First-principles data

[r2SCAN+D3(BJ)] orthorhombic SiSe2, (001) plane strained biaxially by +1.5%: calculated band gap = 2.14 eV [measured: unstrained SiSe2 (phase not stated): band gap 2.4 eV]
[DFT (PBEsol)] As2O2Te (space group I4/mmm): lowest optical phonon at the zone centre (negative if imaginary) = -192.9 cm⁻¹
[PET-OMAD-S (machine-learned potential)] RuPtP (space group F-43m): longitudinal speed of sound in a polycrystal = 5.227 km/s, transverse speed of sound in a polycrystal = 2.462 km/s, elastic Debye temperature = 340.6 K
[HSE06 hybrid DFT] YNi2TaO6 (space group R3), on the lattice of ScNi2TaO6: elastic constant C33 = 263.5 GPa, elastic constant C44 = 87.63 GPa, largest spin moment on one atom = 1.700 μB, Poisson's ratio (Hill average) = 0.342, longitudinal speed of sound in a polycrystal = 6.452 km/s, transverse speed of sound in a polycrystal = 3.161 km/s
[DFT-LDA] TlInSn2Bi2 (space group Cm) (remark: doubtful: it includes the strain energy of another functional's geometry): formation energy = 0.10 eV per atom
[r2SCAN meta-GGA] Si2GeSn (space group P2/m), (010) plane strained biaxially by +1.5%: lattice constant a = 7.174 Å, lattice constant b = 4.044 Å, lattice constant c = 7.216 Å, density = 4.164 g/cm³, mean distance to the nearest neighbour = 2.480 Å, shortest distance from Ge to its first shell of neighbours = 2.443 Å
[DFT-LDA] Hf5S2Se6Te2 (space group P3m1), -1.2% biaxial strain in the (0001) plane: density of states within about 0.4 eV of the Fermi level = 0.208 states/eV per atom
[WC] TiCoSi (space group Pnma), +1% uniaxial strain along [100]: calculated band gap = 0.00 eV
[r2SCAN meta-GGA] HfH2S2 (space group C2/m), fixed HfH2Se2 cell: calculated smallest direct gap = 2.461 eV
[DFT (PBEsol)] Ag3In2 (space group P-3m1) (remark: without LO-TO splitting): highest zone-center phonon frequency = 165 cm⁻¹
[AM05] Mg2ZrTiN4 (space group P2/m): calculated smallest direct gap = 0.523 eV
[DFT (PBEsol)] RbFeF6 (space group R-3m), parallel spin configuration: lattice constant a = 7.580 Å, lattice constant c = 7.375 Å, density = 3.466 g/cm³, mean distance to the nearest neighbour = 1.911 Å
[PET-OMat-S (machine-learned potential)] Hf2MnOs3 (space group R-3m): bulk modulus = 222 GPa
[r2SCAN meta-GGA] BaLa5Se8 (space group I-4): volume = 27.8 Å³ per atom
[HSE06 hybrid DFT] WMo3S6Se2 (space group Imm2), +1.8% shear, axes [001] and [100]: calculated smallest direct gap = 1.488 eV
[DFT (PBEsol)] HfW3C2N2 (space group C2/m): formation energy = -0.46 eV per atom
[HSE06 hybrid DFT] La2NBi (space group P4/nmm): calculated band gap = 0.00 eV
[HSE06 hybrid DFT] MoRh4Cu (space group I422): density of states within about 0.2 eV of the Fermi level = 0.682 states/eV per atom
[r2SCAN meta-GGA] C24H56BiI9N4 (space group P-1), [010] axis strained uniaxially by -1.5% (remark: doubtful: the cell isn't fully relaxed): hole mass (harmonic mean over directions) = 2.827 m_e, energy relative to the unstrained cell = 0.116 meV/atom, uniaxial stress, positive in tension = -0.200 GPa
[DFT (PBEsol)] Hf2Sn (space group P6_3/mmc): density of states within about 0.2 eV of the Fermi level = 0.474 states/eV per atom, shear modulus (Hill average) = 58.37 GPa, Young's modulus (Hill average) = 151.1 GPa, elastic constant C11 = 213.1 GPa, elastic constant C12 = 104.9 GPa, elastic constant C13 = 53.20 GPa
[r2SCAN meta-GGA] Mg3Zn4STe6 (space group R3m): mean electron effective mass = 0.15 electron masses
[MACE-MPA-0 (machine-learned potential)] Ba2IrO6 (space group Fm-3m) (remark: without LO-TO splitting): highest zone-center phonon frequency = 688 cm⁻¹
[PET-MAD-S 1.6 (machine-learned potential)] Ti2TaSi3 (space group Cmmm): volume = 14.9 Å³ per atom
[DFT (PBEsol)] Ni3Cu3Ga2 (space group Pmmm): elastic Debye temperature = 426.2 K